First-principles data

GaN, substitutional sodium impurity at the gallium site (NaGa), charge 0, spin 1, about Cs symmetry, nucleus: N with 3 Ga at 1.87 to 1.88 Å and 1 Na at 2.18 Å, 3.64 Å from the atom with the most spin | DD-PBE0 on HSE06 geometries | isotropic hyperfine parameter A_iso of ¹⁴N: 1.94 MHz | axial part b of the ¹⁴N hyperfine interaction (A∥ = a_iso + 2b): 1.94 MHz | C_Q(¹⁴N): -1.92 MHz | net spin within the atom's Voronoi cell: 0.079 electrons
β-Si3N4, substitutional chromium impurity at the silicon site (CrSi), charge +1, spin 1/2, about Cs symmetry, nucleus: N with 2 Si at 1.76 Å and 1 Cr at 1.79 Å, 1.79 Å from the atom with the most spin | PBEsol on HSE06 geometries | isotropic hyperfine parameter A_iso of ¹⁴N: -2.98 MHz | axial part b of the ¹⁴N hyperfine interaction (A∥ = a_iso + 2b): 3.49 MHz | C_Q(¹⁴N): -1.39 MHz | net spin within the atom's Voronoi cell: 0.056 electrons
wurtzite AlN in P63mc, B on Al's site, charge +1, spin 1/2, about Cs symmetry, nucleus: N with 3 Al at 1.88 to 1.90 Å, with the most spin | PBEsol on HSE06 geometries | isotropic hyperfine parameter A_iso of ¹⁴N: 15.6 MHz | axial part b of the ¹⁴N hyperfine interaction (A∥ = a_iso + 2b): 31.2 MHz | C_Q(¹⁴N): 4.97 MHz | net spin within the atom's Voronoi cell: 0.687 electrons
sinoite (Si2N2O), substitutional germanium impurity at the silicon site (GeSi), charge -1, spin 1/2, about C1 symmetry, nucleus: N with 2 Si at 1.70 Å and 1 Ge at 1.93 Å, 1.93 Å from the atom with the most spin | HSE06 (remark: this charge is never the stable one) | isotropic hyperfine parameter A_iso of ¹⁴N: 12.0 MHz | axial part b of the ¹⁴N hyperfine interaction (A∥ = a_iso + 2b): 0.96 MHz | C_Q(¹⁴N): -2.46 MHz | asymmetry of the EFG tensor: 0.27 | net spin within the atom's Voronoi cell: 0.021 electrons | s-orbital spin population in the atom's PAW sphere: 0.004 electrons